Calculated properties

At the vdW-DF-cx level, CoPdO2 delafossite shows a density of states within about 0.2 eV of the Fermi level of 0.213 states/eV per atom and a mean Fermi velocity of 4.114 10⁵ m/s. At the HSE level, AlFeRu2 in #225 (+1.6% biaxial strain in the (110) plane, other dimensions held) (remark: not the ground state) shows a density of states within about 0.2 eV of the Fermi level of 0.583 states/eV per atom, a spin polarisation near the Fermi level of 66.99 % and a largest spin moment on one atom of 3.446 μB.